First-principles data

Within HSE06, a substitutional platinum impurity at the silicon site (Pt_{Si}) in alpha-quartz silicon(IV) oxide in P3221 (charge 0, spin 1, about C2 symmetry, nucleus: Si with 4 O at 1.61 to 1.63 Å, 3.17 Å from the atom with the most spin, mean of 2 alike) (remark: the isotropic part lacks core polarization) is found to have an A_iso(²⁹Si) of 5.25 MHz and an A_dip(²⁹Si) (A∥ = A_iso + 2A_dip) of -0.33 MHz.